Simulation summary

With r²SCAN, we obtain for CaAl2B28 (calcium aluminum boride) (#1) a B/G ratio of 0.98, a longitudinal sound velocity vL of 13.1 km/s, a transverse elastic wave velocity vt of 8.61 km/s, a mean sound speed of 9.43 km/s, a Debye temperature θD of 1405 K and a glass limit of κ_lat of 4.2 W m-1 K-1. Calculations on Ti5ZnSb2 (titanium zinc antimonide) (#140) with r²SCAN (remark: metallic, and in good metals electrons carry most of the heat) yield a B/G ratio of 1.76, a longitudinal sound velocity vL of 5.85 km/s, a transverse elastic wave velocity vt of 3.32 km/s, a mean sound speed of 3.69 km/s, a Debye temperature θD of 423 K and a glass limit of κ_lat of 1.0 W m-1 K-1. With r²SCAN, we obtain for CaY2Ag3 (P4/mmm) (remark: metallic, and in good metals electrons carry most of the heat) a B/G ratio of 2.25, a longitudinal sound velocity vL of 3.86 km/s, a transverse elastic wave velocity vt of 2.04 km/s, a mean sound speed of 2.28 km/s, a Debye temperature θD of 234 K and a glass limit of κ_lat of 0.53 W m-1 K-1. With r²SCAN, we obtain for YRh2Ga2 (P4/nmm) (remark: metallic, and in good metals electrons carry most of the heat) a B/G ratio of 4.60, a longitudinal sound velocity vL of 4.66 km/s, a transverse elastic wave velocity vt of 1.92 km/s, a mean sound speed of 2.17 km/s, a Debye temperature θD of 248 K and a glass limit of κ_lat of 0.69 W m-1 K-1.